Computed values

When Ge4Se3Te (space group R3m, #160) is calculated with PBEsol, the formation energy is -0.04 eV/atom.